Computed values

Task: estimate the r²SCAN result for Cs₅Na₃Te₈ [No. 8] (remark: doubtful: it includes the strain energy of another functional's geometry).
Answer: energy of mixing ΔE_mix (reference states: NaTe and CsTe, both in space group Pbam) 29.64 meV atom⁻¹